GGA-PBEsol predicts that TiSnGe₂O₈ in Imm2 (keeping the HfSnGe₂O₈ lattice) has a computed minimum direct band gap of 1.238 eV.